Ga1 In1 O4 Zn1 (space group P2/m), defect pair of Si incorporated on the Ga sublattice and the F interstitial, ordered cation arrangement, net magnetization 1 μB (q = +1), 0 μB (q = 0), local-minimum rather than ground-state structure for q = 0 | HSE06 hybrid DFT (remark: the same atoms are lower as another defect; from an extrapolated curve; such values missed their lab check) | relaxation energy (charge +1, from the geometry of charge 0): 1.08 eV
cuprite Cu2O, Ar diffusing interstitially, path: the lowest for long-range travel, charge 0 | HSE06 hybrid DFT (remark: an unconfirmed saddle; not checked against measurements) | migration barrier: 0.34 eV
reaction NiCp2(g) + 3 SiH2I2(g) → NiSi2(s) + CpH(g) + 5/2 C2H4(g) + SiI2(g) + 2 I2(g) | CCSD(T) with measured sublimation enthalpies and rev-vdW-DF2's formation energy of the solid | reaction enthalpy at 298 K: 2.61 eV
hydroxyl-covered wurtzite-type ZnO(0001) bearing 5.6 bridge-bonded OH groups per square nanometer, surface O atom (bonded to H and Zn, and to Si of the adsorbate; donating an H bond to O; 0.7 Å above the adsorbate-free surface's top heavy atom) beside intact adsorbed SiH4, surface coverage 0.92 nm⁻² | r2SCAN ΔSCF on r2SCAN+rVV10 geometries (remark: its lab check passed, but had no case like this; the slab has an unscreened polarization field; the slab's own field lowers the top's lines by roughly 0.2 eV against the substrate's; at best metastable, as a reacted form is lower; a bond of the surface opens) | core-level O 1s binding energy (from the vacuum level of the adsorbate-free surface, calibrated to one measured line): 535.09 eV | core-level O 1s binding-energy shift (relative to the substrate's own line): 1.81 eV | initial-state part of the O 1s shift (relative to the substrate's own line): 0.66 eV